Simulation summary

LDA gives ZrO2:Ce (Pca2₁, Ce on 6.25% of cation sites) ((001) thin film under +1% epitaxial strain, equal biaxial, one Zr30Ce2O64 SQS supercell, single-domain, Cartesian 1 along the longest lattice vector of the polar cell, 3 along +P with fluorite as the zero of polarization) (remark: not checked against measurements) a 33 component of the piezoelectric stress tensor e of -2.16 C/m², a 31 component of the piezoelectric stress tensor e of -1.56 C/m², a 32 component of the piezoelectric stress tensor e of -1.78 C/m², a 15 component of the piezoelectric stress tensor e of -0.24 C/m² and a 24 component of the piezoelectric stress tensor e of 0.71 C/m².

scalar-relativistic PBE0 gives the isolated neutral Ta–Re diatomic system (zero of energy at infinitely separated atoms, lowest electronic state obtained) (remark: not checked against measurements; lacks spin-orbit coupling, which matters here) an interatomic potential at 1.1 Å of 155.6 eV, an interatomic potential at 1.2 Å of 91.56 eV, an interatomic potential at 1.3 Å of 52.60 eV, an interatomic potential at 1.4 Å of 28.76 eV, an interatomic potential at 1.5 Å of 14.31 eV and an interatomic potential at 1.6 Å of 5.727 eV.

transition-state theory on optB88-vdW//r²SCAN+rVV10 (no better than guessing on published processes) predicts that the initial uptake of (cyclopentadienyl)tris(dimethylamido)hafnium after the inhibitor butanethiol (100 Pa; a full layer wherever it stays) on clean Cu(111) vs. amorphous SiO2 with 4.1 OH/nm² (under 10 Pa of precursor) (remark: r2SCAN+rVV10 missed its lab check on sticking probabilities; first steps on ideal surfaces, not a film's selectivity; one patch of a glass that a learned potential made; the slab has a lower form; this approach missed its lab check on selectivity; uptake on Cu(111) is rough) has a log10 of the Cu(111)/SiO2 uptake rate ratio at 150 °C of -30.5 and a log10 of the Cu(111)/SiO2 uptake rate ratio at 250 °C of -26.5.

r²SCAN+rVV10 predicts that B1-phase AlN with Zn occupying 4.17% and Ta occupying 2.08% of cation sites (no applied stress, one SQS realization with cell contents Al45Zn2TaN48) has a mean atomic charge of Al from Bader analysis of 2.54 e, a mean atomic charge of Ta from Bader analysis of 2.68 e, a mean atomic charge of Zn from Bader analysis of 1.22 e and a mean atomic charge of N from Bader analysis of -2.49 e.